Simulation summary

bare α-Al2O3(0001), surface Al atom (bonded to 3 O, and to N of the adsorbate; 0.3 Å above the adsorbate-free surface's top heavy atom; one of 2 alike) beside reacted ZrCp(NMe2)3 (split into C6H18N3Zr (on Al and O) and C5H5 (on Al)), coverage 0.73 per nm² / HSE06 ΔSCF on r2SCAN+rVV10 geometries (remark: its lab check passed, but had no case like this; its calibration, in a metal, may not carry over; other products may be lower) / Al 2p3/2 binding energy (referenced to the vacuum level of the adsorbate-free surface, calibrated to one measured line) 78.12 eV